First-principles data

compound & symmetry & theory & result \\
\hline
Ti3Zn & Pm-3m & r²SCAN & avg. Bader charge (Ti) 0.54 e; avg. Bader charge (Zn) -1.61 e \\
monoclinic K6IBr5 & C2/m, No. 12 & r²SCAN+rVV10 & avg. Bader charge (K) 0.84 e; avg. Bader charge (I) -0.81 e; avg. Bader charge (Br) -0.84 e \\
C4H6NO5Rh & P21/c & r²SCAN+rVV10 & avg. Bader charge (N) 0.27 e; avg. Bader charge (H) 0.08 e; avg. Bader charge (Rh) 1.16 e; avg. Bader charge (C) 0.80 e; avg. Bader charge (O) -1.02 e \\
orthorhombic perovskite EuRhO3 & - & r²SCAN & avg. Bader charge (Eu) 2.02 e; avg. Bader charge (Rh) 1.37 e; avg. Bader charge (O) -1.13 e \\
orthorhombic CuAuZn3 & Cmcm, No. 63 & r²SCAN & avg. Bader charge (Cu) 0.09 e; avg. Bader charge (Au) -0.83 e; avg. Bader charge (Zn) 0.25 e \\
CaGa & I4/mmm & r²SCAN & avg. Bader charge (Ca) 1.29 e; avg. Bader charge (Ga) -1.29 e \\
GeTaS3 & Pnma & r²SCAN+rVV10 & avg. Bader charge (Ge) 0.91 e; avg. Bader charge (Ta) 1.94 e; avg. Bader charge (S) -0.95 e \\
triclinic C15H14F2O3S & P-1, No. 2 & r²SCAN+rVV10 & avg. Bader charge (C) 0.08 e; avg. Bader charge (H) 0.07 e; avg. Bader charge (O) -1.33 e; avg. Bader charge (S) 3.25 e; avg. Bader charge (F) -0.69 e \\
La2AgGa3 & Fmmm & r²SCAN & avg. Bader charge (La) 1.49 e; avg. Bader charge (Ag) -0.80 e; avg. Bader charge (Ga) -0.73 e \\
tetragonal Ag4Au4Sb & I4/mmm, No. 139 & r²SCAN & avg. Bader charge (Ag) 0.17 e; avg. Bader charge (Au) -0.24 e; avg. Bader charge (Sb) 0.29 e \\
cubic Nb6WGa & Pm-3, No. 200 & r²SCAN & avg. Bader charge (Nb) 0.38 e; avg. Bader charge (W) -1.26 e; avg. Bader charge (Ga) -1.00 e \\
tetragonal CuMg30AlO32 & P4/mmm, No. 123 & r²SCAN & avg. Bader charge (Cu) 0.63 e; avg. Bader charge (Mg) 1.74 e; avg. Bader charge (Al) 2.57 e; avg. Bader charge (O) -1.73 e \\
cubic KLi3Pa4O12 & Im-3, No. 204 & r²SCAN & avg. Bader charge (K) 0.82 e; avg. Bader charge (Li) 0.92 e; avg. Bader charge (Pa) 2.96 e; avg. Bader charge (O) -1.29 e \\
triclinic C24H10Br2F8N4 & P-1, No. 2 & r²SCAN+rVV10 & avg. Bader charge (C) 0.33 e; avg. Bader charge (H) 0.07 e; avg. Bader charge (N) -0.88 e; avg. Bader charge (Br) 0.11 e; avg. Bader charge (F) -0.68 e \\
K2IrBr6 & Fm-3m & r²SCAN+rVV10 & avg. Bader charge (K) 0.87 e; avg. Bader charge (Ir) 0.82 e; avg. Bader charge (Br) -0.43 e \\
orthorhombic K2AsP2 & Fmmm, No. 69 & r²SCAN+rVV10 & avg. Bader charge (K) 0.79 e; avg. Bader charge (As) -0.41 e; avg. Bader charge (P) -0.58 e \\
tetragonal La2MgCoSn & P4/mmm, No. 123 & r²SCAN & avg. Bader charge (La) 1.14 e; avg. Bader charge (Mg) 1.38 e; avg. Bader charge (Co) -1.96 e; avg. Bader charge (Sn) -1.70 e \\
tetragonal Cr5Ge3 & I4/mcm, No. 140 & r²SCAN & avg. Bader charge (Cr) 0.59 e; avg. Bader charge (Ge) -0.99 e \\
monoclinic Ag2SnTe2 & Pm, No. 6 & r²SCAN+rVV10 & avg. Bader charge (Ag) 0.15 e; avg. Bader charge (Sn) 0.71 e; avg. Bader charge (Te) -0.51 e \\
rhombohedral FeCu3 & R-3m, No. 166 & r²SCAN & avg. Bader charge (Fe) 0.17 e; avg. Bader charge (Cu) -0.06 e \\
trigonal Sm2O2(CN2) & P-3m1, No. 164 & r²SCAN & avg. Bader charge (Sm) 2.18 e; avg. Bader charge (C) 1.74 e; avg. Bader charge (O) -1.40 e; avg. Bader charge (N) -1.65 e \\
orthorhombic La3NiSn2 & Pnma, No. 62 & r²SCAN & avg. Bader charge (La) 1.33 e; avg. Bader charge (Ni) -0.94 e; avg. Bader charge (Sn) -1.52 e \\
triclinic Pd2Pt4Sn & P1, No. 1 & r²SCAN & avg. Bader charge (Pd) -0.02 e; avg. Bader charge (Pt) -0.28 e; avg. Bader charge (Sn) 1.17 e \\
tetragonal ThCo2Ge2 & I4/mmm, No. 139 & r²SCAN & avg. Bader charge (Th) 1.81 e; avg. Bader charge (Co) -0.34 e; avg. Bader charge (Ge) -0.57 e \\
rhombohedral SrAgAl2 & R3m, No. 160 & r²SCAN & avg. Bader charge (Sr) 1.36 e; avg. Bader charge (Ag) -1.93 e; avg. Bader charge (Al) 0.28 e \\
tetragonal Ti12ZnGa3 & P4/mmm, No. 123 & r²SCAN & avg. Bader charge (Ti) 0.56 e; avg. Bader charge (Zn) -1.58 e; avg. Bader charge (Ga) -1.70 e \\
perovskite LaWN3 & - & r²SCAN & avg. Bader charge (La) 2.01 e; avg. Bader charge (W) 2.58 e; avg. Bader charge (N) -1.53 e \\
triclinic C10H15LiO2S & P-1, No. 2 & r²SCAN+rVV10 & avg. Bader charge (Li) 0.89 e; avg. Bader charge (H) 0.03 e; avg. Bader charge (C) 0.08 e; avg. Bader charge (O) -1.15 e; avg. Bader charge (S) 0.13 e \\
monoclinic Sc2Mn4Fe3C3 & C2/c, No. 15 & r²SCAN & avg. Bader charge (Sc) 1.62 e; avg. Bader charge (Mn) 0.60 e; avg. Bader charge (Fe) -0.42 e; avg. Bader charge (C) -1.46 e \\
rhombohedral YAu4In3 & R-3m, No. 166 & r²SCAN & avg. Bader charge (Y) 1.81 e; avg. Bader charge (Au) -0.93 e; avg. Bader charge (In) 0.64 e \\
tetragonal KCu6P2 & P4/mmm, No. 123 & r²SCAN & avg. Bader charge (K) 0.80 e; avg. Bader charge (Cu) 0.12 e; avg. Bader charge (P) -0.75 e \\
monoclinic TmP5O14 & C2/c, No. 15 & r²SCAN & avg. Bader charge (Tm) 2.41 e; avg. Bader charge (P) 3.88 e; avg. Bader charge (O) -1.56 e \\